formula & system & functional & remark & ground-state Bader charge of Mo [e] & Bader atomic charge q(Mo) in the core-hole final state, hole charge counted [e] & spread of initial-state Mo 3d5/2 binding-energy shifts over like sites (maximum minus minimum) [eV] \\
\hline
pristine Mo(110) & surface Mo atom (bonded to 10 Mo, and to S of the adsorbate; level with the adsorbate-free surface's top heavy atom; one of 3 alike) beside reacted SOCl2 (split into S (on Mo), O (on Mo) and 2 × Cl (on Mo)), areal coverage of 0.89 per square nanometer & r2SCAN on r2SCAN+rVV10 geometries & other products may be lower & 0.15 & -0.30 & 0.13 \\